DFT results

| Crystal | Symmetry | System | measured | Functional | Remark | Result |
|---|---|---|---|---|---|---|
| MgSnO$_{3}$ | P2$_{1}$/m, monoclinic | - | MgSnO3 (phase not stated): optical gap = 3.38 eV (film, direct allowed, spray-deposited from 1:1 Mg:Sn solution, annealed at 500 C, Tauc plot) | HSE06+D3 | - | calculated energy band gap 3.31 eV |
| Mn6Ga2SnSi3 | Cmmm | - | - | HSE06 | doubtful: it relaxed to a cell whose proportions differ from the given one's by over 8% | volume 16.3 Å³/atom |
| damiaoite (PtIn$_{2}$) | - | biaxial ε$_{∥}$ = +1.2%, (111) plane | - | r²SCAN | without LO-TO splitting | maximum zone-center phonon frequency (no LO-TO splitting) 138 cm^-1 |
| TaTi$_{3}$Sb$_{2}$P$_{2}$ | P3m1, trigonal | lattice parameters set to ZrTi$_{3}$Sb$_{2}$P$_{2}$ values | - | PET-OMat-S (machine-learned potential) | - | lowest zone-center optical phonon frequency (negative if imaginary) 79.93 cm^-1 |
| AgCuZnSiSe4 | I-4 | +0.5% biaxial strain in the (100) plane | - | PET-MAD-S 1.6 (machine-learned potential) | - | volume 22.7 Å³/atom |
| Sr3In2O5Se | P4/mmm | - | - | SevenNet-0 (machine-learned potential) | without LO-TO splitting | maximum zone-center phonon frequency (no LO-TO splitting) 652 cm^-1 |
| Sr$_{4}$CdHgAs$_{4}$ | Cm, monoclinic | biaxial ε$_{∥}$ = -1%, (001) plane | - | HSE06 | - | lowest zone-center optical phonon frequency (negative if imaginary) 49.24 cm^-1 |
| Sn$_{2}$Te$_{3}$ | P$\bar{3}$m1, trigonal | - | - | LDA | - | lowest zone-center optical phonon frequency (negative if imaginary) 43.13 cm^-1 |